Calculated properties

r2SCAN with HSE06 band edges predicts that O on P's site in CdP4 (P21/c) (site 4e at 0.26 0.21 0.75, in the growth that favours it most) has a formation energy (charge +1, Fermi level at VBM) of 1.39 eV and a formation energy (charge -1, Fermi level at VBM) of 1.92 eV.

r2SCAN with HSE06 band edges gives a Zn vacancy (VZn) in monoclinic ZnCu₂SiTeS₃ (Cm) (in the growth that favours it most) a formation energy (charge 0, Fermi level at VBM) of 1.47 eV, a formation energy (charge -1, Fermi level at VBM) of 1.59 eV and a formation energy (charge -2, Fermi level at VBM) of 2.12 eV.

r2SCAN with HSE06 band edges gives an O self-interstitial (Oᵢ) in orthorhombic ZnMgO₂ (Pmc2₁) (in the growth that favours it most) (remark: further charges may be stable) a formation energy (charge +1, Fermi level at VBM) of 1.76 eV, a formation energy (charge 0, Fermi level at VBM) of 2.47 eV and a formation energy (charge -2, Fermi level at VBM) of 8.53 eV.

r2SCAN with HSE06 band edges predicts that substitutional O on the P site (OP) in luzonite-type Ga₃InP₄ (in the growth that favours it most) has a formation energy (charge +1, Fermi level at VBM) of 1.00 eV, a formation energy (charge 0, Fermi level at VBM) of 2.34 eV and a formation energy (charge -1, Fermi level at VBM) of 3.21 eV.

r2SCAN with HSE06 band edges predicts that substitutional La on the Sr site (LaSr) in monoclinic Ti₃Sr₂O₈ (C2/m) (in the growth that favours it most) (remark: further charges may be stable) has a formation energy (charge +1, Fermi level at VBM) of -3.69 eV.

r2SCAN with HSE06 band edges gives the H interstitial (Hᵢ) in spinel magnesium scandium selenide (Fd3̄m) (in the growth that favours it most) a formation energy (charge +1, Fermi level at VBM) of 0.61 eV and a formation energy (charge -1, Fermi level at VBM) of 3.65 eV.

r2SCAN with HSE06 band edges predicts that a Sn vacancy (VSn) in orthorhombic SnBa₂ (Pnma) (in the growth that favours it most) (remark: further charges may be stable) has a formation energy (charge +4, Fermi level at VBM) of 0.64 eV, a formation energy (charge +3, Fermi level at VBM) of -0.15 eV, a formation energy (charge +2, Fermi level at VBM) of -0.23 eV, a formation energy (charge +1, Fermi level at VBM) of 0.11 eV and a formation energy (charge 0, Fermi level at VBM) of 0.47 eV.

r2SCAN with HSE06 band edges gives a Si vacancy (VSi) in benitoite-type BaSi₄O₉ (site 6k at 0.45 0.03 0.25, in the growth that favours it most) a formation energy (charge -4, Fermi level at VBM) of 17.92 eV.